First-principles data

[DFT (r2SCAN)] Cd1 Pb6 S7 (I4/mmm, no. 139), (001)-plane biaxial strain: +0.5%: strain normal to the (001) plane = -0.127 %
[DFT (r2SCAN)] Sc5InN6 (P4/mmm), -2% biaxial strain in the (001) plane: strain normal to the (001) plane = 1.331 %
[DFT (r2SCAN)] Cr1 In1 Pt2 (P4/mmm, no. 123), (001)-plane biaxial strain: +2.4%: strain normal to the (001) plane = -2.928 %
[DFT (r2SCAN)] P1 Pd2 Sn1 Sr1 (I4mm, no. 107), (001)-plane biaxial strain: -2.4%: strain normal to the (001) plane = 3.010 %